Computed values

Ag<sub>4</sub>BeCl<sub>6</sub> (Cc)
functional: r²SCAN+rVV10
energy above the ground-state hull: 23 meV atom⁻¹
atomisation energy per atom: 3.15 eV atom⁻¹
calculated density: 4.55 g/cm3

Cs<sub>3</sub>As<sub>2</sub>Br<sub>9</sub> (P-3m1)
functional: r²SCAN+rVV10
energy above the ground-state hull: 0.0 meV atom⁻¹
atomisation energy per atom: 2.80 eV atom⁻¹
calculated density: 4.46 g/cm3